magnesium beryllium mercury sulfide (Mg2BeHgS4) (space group No. 160) was studied in AM05 (remark: doubtful: it includes the strain energy of another functional's geometry), where its formation energy per atom equals -0.85 eV/atom.
TiNbAgAl5 (space group P4/mmm) was studied in LDA (remark: doubtful: it includes the strain energy of another functional's geometry), where its formation energy per atom equals -0.22 eV/atom.
Within HSE06, B2 PdAl (space group Pm-3m) is found to have a formation energy per atom of -1.05 eV/atom. As measured, PdAl (phase not stated) has a formation enthalpy of -180 kJ/mol.
Within PET-OMAD-S (machine-learned potential), Zr4SnC2As (space group No. 187) is found to have a formation energy per atom of -1.00 eV/atom.
Sc2GeTe (space group P63/mmc) was studied in LDA, where its formation energy per atom equals -1.13 eV/atom.
Within MACE-MPA-0 (machine-learned potential), Sn2Sb2Te4Se (space group No. 8) is found to have a formation energy per atom of -0.20 eV/atom.
Within r²SCAN, SnGe6Si (space group R3m) is found to have a formation energy per atom of 0.05 eV/atom.
Sc2TaZn6 intermetallic (space group No. 191) was studied in HSE06 (remark: doubtful: it includes the strain energy of another functional's geometry), where its formation energy per atom equals -0.22 eV/atom.
Within GGA-PBEsol, Ba2Y2LiAg3 intermetallic (space group No. 107) is found to have a formation energy per atom of -0.17 eV/atom.
Within HSE06, WMnFeAl intermetallic (space group No. 216) is found to have a formation energy per atom of 0.35 eV/atom.
tantalum sulfide (Ta2S5) (space group No. 15) was studied in GGA-PBEsol, where its formation energy per atom equals -0.80 eV/atom.
Within HSE06, Sc5Rh (space group C2/m) is found to have a formation energy per atom of -0.40 eV/atom.